Calculated properties

| crystal | space group | system | theory | remark | result |
|---|---|---|---|---|---|
| C5FeO5 | C2/c | at 1 GPa | LDA+U | doubtful | hole mass (harmonic mean over directions) 5.188 m_e |
| Zr3Bi2Sb (zirconium bismuth antimonide) | Cmcm | ε_[010] = -4.5%, uniaxial | r²SCAN | - | longest distance from Bi to its first shell of neighbours 3.285 Å; mean transverse strain 1.108 % |
| Zr3NbAl2C2 (zirconium niobium aluminum carbide) | P3m1 | biaxial ε∥ = +2%, (0001) plane | PBEsol | - | volume 16.6 Å³/atom |
| In2AlGaSe4 (indium aluminum gallium selenide) | P1 | biaxial ε∥ = +0.8%, (010) plane | PBEsol | - | calculated band gap 0.30 eV |